First-principles data

With DFT (PBEsol), we obtain for interstitial C at the asymmetric 52.2° grain boundary (3 -4 0)/(2 -11 10) (Σ75) in bcc Mo (site ranked 1 of 140 from the most stable by a learned potential, 0.67 solute atoms per nm²) (remark: not checked against measurements) a ΔE_seg (reference: solute at its most stable site in bulk Mo, negative = favourable) of -2.42 eV.